Computed values

When orthorhombic Gd2YNiPt2Sn3 (Amm2) is calculated with r²SCAN, the mean Bader basin volume (Gd) is 17.1 Å³, the mean Bader basin volume (Y) is 15.1 Å³, the mean Bader basin volume (Ni) is 16.3 Å³, the mean Bader basin volume (Pt) is 27.4 Å³ and the mean Bader basin volume (Sn) is 23.6 Å³.